Within HSE06 (relaxed in HSE06), F on O's site in amorphous In-Ga-Zn oxide (In:Ga:Zn = 5:1:6) (at an O site originally bonded to Ga at 1.84 Å, In at 2.06 Å, In at 2.16 Å) (remark: a learned potential made the glass; not checked against measurements; one site in one model; includes a lasting rearrangement of the glass) is found to have an O vacancy filling energy relative to ½F2 (q = 0 empty, q = +1 filled, EF at the CBM, negative if exothermic) of -3.50 eV and an O vacancy filling energy relative to ½F2 (q = +2 empty, q = +1 filled, EF at the CBM, negative if exothermic) of -4.29 eV.
Within PBEsol on r²SCAN+rVV10 geometries, a T-phase (P4mm) PbTiO3 (001) layer between two grounded Pt (001) contacts (17 cation planes thick, ending in TiO2, fcc Pt strained to fit the film, abrupt single-domain model, with Nb in place of all the outermost cations at its top interface, polarized toward the top interface) (remark: not checked against measurements) is found to have an out-of-plane electric field Ez inside the film (negative if antiparallel to P) of -0.5 MV/cm.
an isolated neutral Ne–Hf atom pair (most stable electronic state found, plus sign indicates excess positive charge on the Hf side) was studied in scalar-relativistic r²SCAN, where its dipole at 0.25 Å internuclear separation equals -3.34 D, its dipole at 0.3 Å internuclear separation equals -0.99 D, its dipole at 0.35 Å internuclear separation equals 1.70 D, its dipole at 0.4 Å internuclear separation equals 1.92 D, its dipole at 0.45 Å internuclear separation equals 1.92 D and its dipole at 0.5 Å internuclear separation equals 1.78 D.
SnO2 (P42/mnm) with As on 6.25% of the Sn sites (1.7×10²¹ cm⁻³) (periodic array of neutral dopants, at the undoped r2SCAN lattice, no spin-orbit coupling) was studied in r²SCAN (remark: not checked against measurements), where its Fermi energy above the conduction band edge for jellium doping of the pure host to the same electron density equals 1.587 eV.
Within DD-PBE0 on r²SCAN geometries, interstitial Co in amorphous GeSe2 (mean over the most stable site of each cell) (remark: not checked against measurements; a learned potential made the glass; the guest binds to a flaw of the glass in some cells) is found to have a (0/2+) thermodynamic transition level above the valence band edge of 0.49 eV.
Within ωB97M-V//ωB97X-D3(BJ), the gas-phase dissociation Hf(NH2)3 → Hf(NH2)2 + NH2 (remark: not checked against measurements; the spin-orbit correction may lower a closed shell slightly too much) is found to have a 0 K bond dissociation energy of 4.25 eV.
Within r²SCAN+rVV10 with PBEsol's Born charges and ε∞, perovskite SrTiO3 with 1 W substituting for Ti and 1 Sr vacancy per 4 formula units (lowest-energy configuration found, zero stress, space group P1, pseudocubic axes a ≤ b ≤ c, single-domain response at 0 K and constant strain) (remark: this method missed its lab check; the cell is polar, so this may be a frozen ferroelectric's response; omits the quantum motion that keeps real SrTiO3 non-polar) is found to have a smallest eigenvalue of the static dielectric tensor of 62.9, an intermediate principal static dielectric constant of 119 and a static relative permittivity εr (maximum principal value) of 218.
Within GGA-PBEsol, the band of the antisymmetric deformation of CH3 bonded to Si (2 modes per cell) at the reacting site after the step SiH3CH3(g) → SiH2CH3* + H* (at two bonded surface atoms (bare Ge and bare Ge)) on otherwise hydrogen-terminated Ge(110) surface (lateral cell size 1.4 nm²) (remark: not checked against measurements; the product may have lower forms) is found to have an out-of-plane IR intensity per cell of 2.0 km/mol.
CNH adsorbed on Al/Ni-terminated NiAl(110) was studied in r²SCAN+rVV10//rev-vdW-DF2 (remark: the same calculation in rev-vdW-DF2 missed its lab check), where its reaction energy to form it from the gases CH4, NH3 and H2 equals 2.12 eV.
Within r²SCAN+rVV10//rev-vdW-DF2, H loss from cyclo[C(CHC)CH(O)CHCCHCH]* to the surface, giving cyclo[C(CHC)CH(O)CHCCCH]* + H*, on Ru(10-11) (remark: not checked against measurements) is found to have a reaction energy at infinite separation of the adsorbed species of -0.04 eV.
Within r²SCAN+rVV10, Hf0.5Zr0.5O2:Y,Gd (P21/c monoclinic), Y on 3.12% and Gd on 3.12% of cation sites, compensating vacancies on 1.56% of O sites (zero pressure, one Hf15Zr15YGdO63 SQS) is found to have an average QTAIM atomic charge of Y of 2.25 e, an average QTAIM atomic charge of Hf of 2.72 e, an average QTAIM atomic charge of Zr of 2.68 e, an average QTAIM atomic charge of Gd of 2.20 e and an average QTAIM atomic charge of O of -1.36 e.
Within LAK on r²SCAN geometries, an O atom (of a hydroxyl; neighbours Ga at 1.87 Å (which has 4 O), In at 2.13 Å (5 O); H at 1.001 Å; 1.0 Å from the defect) at interstitial H (charge +1; as a hydroxyl; nearest metals In at 2.5 Å, Ga at 2.5 Å, In at 2.6 Å, Ga at 3.0 Å and Ga at 3.0 Å) in amorphous oxide with a metal composition of In:Ga:Zn = 1:2:1 (remark: such values missed their lab check; a learned potential made the glass; includes a lasting rearrangement of the glass) is found to have an oxygen-17 quadrupolar coupling C_Q of 6.87 MHz and an EFG tensor asymmetry of 0.57.
a free-standing (010) film of 2 cation layers cut from polar orthorhombic (Pca21) ZrO2 (polar axis c, in-plane lattice relaxed, with areas as cut, bare) was studied in r²SCAN+rVV10 (remark: not checked against measurements), where its bulk energy of the parent phase with respect to monoclinic P21/c bulk equals 34.8 meV per cation.
An O atom (bonded to 3 In and 1 Zn; to 3 In and 2 Zn without the defect; 3.16 Å from the defect) at an O vacancy (charge 0; the missing O was bonded to 2 In and 2 Zn; nearest metals In at 1.4 Å, Zn at 2.0 Å, Zn at 2.0 Å, Zn at 3.3 Å and Ga at 3.3 Å) in non-crystalline InGaZnO4 formed by cooling at 270 kelvin per picosecond was studied in HSE06 on r²SCAN geometries (remark: such values missed their lab check; a learned potential made the glass; the structure isn't a minimum in HSE06; includes a lasting rearrangement of the glass), where its oxygen-17 quadrupolar coupling C_Q equals -1.96 MHz.
Within PBEsol + a Boltzmann-Landauer line model, a polycrystalline L12 Al3Sc interconnect line with a 2 nm nonconducting liner (2:1 depth:width trench, 295 K, diffuse surface scattering, grain length = wire width) (remark: not checked against measurements; some of the line model's inputs missed their lab checks; the grain boundaries' resistance may depend on the cell) is found to have a resistance per unit length for a 10 nm wide trench of 4670 Ω/μm, a resistance per unit length for a 15 nm wide trench of 999 Ω/μm, a resistance per unit length for a 20 nm wide trench of 381 Ω/μm and a resistance per unit length for a 50 nm wide trench of 26.7 Ω/μm.
Within r²SCAN, palladium at an interstitial site (Pd_i) in cassiterite (tin dioxide) is found to have a palladium Bader net charge at a total defect charge of +4 of 1.40 e, a palladium Bader net charge at a total defect charge of +3 of 1.14 e, a palladium Bader net charge at a total defect charge of +2 of 0.79 e and a palladium Bader net charge at a total defect charge of +1 of 0.45 e.